formula & space group & system & method & remark & result \\
\hline
LuScBr$_{4}$Cl$_{2}$ & C2/m, no. 12 & - & r²SCAN+rVV10 & - & net magnetic moment μ 0.00 Bohr magnetons per atom \\
LaBe$_{2}$B$_{3}$O$_{8}$ & P1, no. 1 & - & r²SCAN+rVV10 & - & cell volume per atom 8.2 Å³/atom \\
MgHfTeO$_{6}$ & P4$_{2}$nm, no. 102 & - & HSE06 & - & calculated bandgap energy 4.62 eV \\
Cu$_{3}$NiPd$_{2}$O$_{6}$ & Pmmm, no. 47 & - & r2SCAN & - & heat of formation -0.74 eV per atom \\
Sc2SnSbTe2 & P-4m2 & - & r²SCAN+rVV10 & - & net magnetic moment μ 0.00 Bohr magnetons per atom \\
Y$_{3}$InSe$_{6}$ & Cmc2$_{1}$, no. 36 & - & r²SCAN's bands fitted to HSE06's (with spin-orbit coupling) & - & band gap used in the calculation (HSE06 with spin-orbit coupling) 2.28 eV \\
Hf2CN & Fd-3m & - & r2SCAN & - & calculated density 13.21 g/cm3; energy above the convex hull of competing phases 8 meV per atom; cohesive energy (E$_{coh}$) 7.90 eV per atom; density of states at the Fermi level 0.22 per eV per atom \\
SrPbAlGeO6 & F-43m & - & r²SCAN+rVV10 & - & calculated density 7.51 g/cm3; cohesive energy (E$_{coh}$) 5.29 eV per atom; density of states at the Fermi level 0.404 per eV per atom \\
YMg$_{5}$Al$_{9}$C$_{10}$ & P1, no. 1 & - & r²SCANh & - & calculated bandgap energy 2.36 eV \\
(110)-oriented CaCuNiO$_{4}$ surface & Pnma, no. 62 & - & r2SCAN & - & work function φ 4.92 eV \\
Er$_{11}$Ga$_{2}$Si$_{10}$ & Immm, no. 71 & - & r²SCAN+rVV10 & - & largest principal plasma frequency 5.09 eV; plasma frequency ratio (largest/intermediate) 2.7 \\
LuBeCrO$_{4}$ & Pnma, no. 62 & - & r2SCAN & - & calculated density 6.81 g/cm3; energy above the convex hull of competing phases 202 meV per atom; cohesive energy (E$_{coh}$) 6.20 eV per atom \\
K$_{4}$Sn$_{2}$Sb$_{2}$BrCl & R3m, no. 160 & temperature: 600, bands: hse06, carriers: electrons, doping: 19 & phonons at Γ and the response to a field (r²SCAN+rVV10) & - & static dielectric constant ε$_{s}$ (AMSET input) 9.0; effective PO phonon energy ħω_PO 20 meV \\
MgCo$_{2}$O$_{4}$ & Pnma, no. 62 & - & r2SCAN & - & calculated density 5.77 g/cm3; energy above the convex hull of competing phases 67 meV per atom; cohesive energy (E$_{coh}$) 4.99 eV per atom \\
Ba4PdSb2 & I-42d & (100) surface & r²SCAN+rVV10 & may be polar & surface energy 0.73 J/m^2 \\
(111)-oriented CaB$_{2}$C$_{14}$ surface & Fmm2, no. 42 & - & r2SCAN & may be polar & surface energy 2.69 J/m^2 \\